Calculated properties

Calculations on a (001) film of ScAlN2 (about 8 Å thick ({100} on the underlying cubic axes), with In for the outermost Sc) with HSE12 yield a CBM depth below vacuum of 1.7 eV.
With r2SCAN meta-GGA, we obtain for Dy_Y in YScO4 (Cm, no. 8) (1 in 4) a net spin magnetization integrated over the cell of 5 Bohr magnetons and a highest spin magnetic moment among all atomic sites of 4.849 Bohr magnetons.
Calculations on As_Te (3-fold site) in BaScAuTe3 (Cmcm, no. 63) (1 in 18) with r2SCAN meta-GGA yield a unit cell dimension a of 4.346 angstrom, a b-axis lattice constant of 15.01 angstrom, a c lattice constant of 11.21 angstrom, an average distance from the impurity site to the 3 nearest atoms of 2.641 angstrom and a volumetric strain based on volume per atom of -0.914 %.
Calculations on a (001) film of TiMoAl4 (about 12 Å thick ({001} on the underlying tetragonal axes), with Cu for the outermost Ti) with HSE06 hybrid DFT yield a D(E) averaged from about 0.2 eV below to about 0.2 eV above E_F of 0.555 states/eV per atom.
Calculations on Zr2Co2Au (P4/mbm, no. 127) with GGA-PBEsol yield a volume per atom of 16 Å3/atom.
Calculations on Ti2WCu4Al (010) (P21/m, no. 11) (6.7 Å film) with AM05 yield a work function Φ of 3.5 eV.
With GGA-PBEsol, we obtain for Nb5Se4 (110) (I4/m, no. 87) (7.0 Å film) a work function Φ of 3.6 eV.
Calculations on Y3AgPd8Bi4 (I4/mmm) with r2SCAN meta-GGA yield a heat of formation of -0.5 eV per atom.
Calculations on Au_Hg in Mg3Cd2HgS6 (P3m1, no. 156) (1 in 4) with HSE06 hybrid DFT (remark: doubtful: it includes the strain energy of another functional's geometry) yield a substitutional energy of 1.6 eV.
With GGA-PBEsol, we obtain for ZnVF5 (C2/c) (remark: doubtful) a computed width of the largest electronic gap close to E_F of 3.414 eV.
With HSE06 hybrid DFT, we obtain for Ba2Cu2HfS5 (C2/m, no. 12) a computed width of the largest electronic gap close to E_F of 1.065 eV and a computed highest occupied to lowest unoccupied eigenvalue gap of 1.065 eV.
Calculations on Mo4Cr3 (100) (I4/mmm, no. 139) (4.5 Å film) with r²SCAN+rVV10 yield a computed E_g of 0.0 eV.